two WSSe layers sliding from AbA BcB to AbA CaC stacking, the top one S-W-Se and the bottom one Se-W-S from below, P⊥ = 2 GPa, sites bottom → top, anions uppercase / LDA (remark: not checked against measurements) / shear domain wall energy (Frenkel-Kontorova model) 1.455 eV/nm / tensile domain wall energy (Frenkel-Kontorova model) 2.283 eV/nm / tensile domain wall width (Frenkel-Kontorova model) 4.52 nm